compound; symmetry; case; method; distance between the recoiling atom and its original site 5.66 fs into the recoil [Å]; distance between the recoiling atom and its original site 7.95 fs into the recoil [Å]; distance between the recoiling atom and its original site 11.46 fs into the recoil [Å]; distance between the recoiling atom and its original site 17.65 fs into the recoil [Å]; distance between the recoiling atom and its original site 26.18 fs into the recoil [Å]; distance between the recoiling atom and its original site 38.89 fs into the recoil [Å]
GaN; P63mc; recoiling Ga atom, wurtzite structure, bonded to 4 N, 192-atom cell at 0 K, kicked along [-0.7 1 -0.3 0.12], 50° from pointing at a bonded neighbour, on a line that passes 0.8 Å from the Ga atom 3.1 Å ahead, one trajectory after a recoil of 35.7 eV; r²SCAN molecular dynamics; 0.56; 0.77; 1.09; 1.62; 2.17; 2.71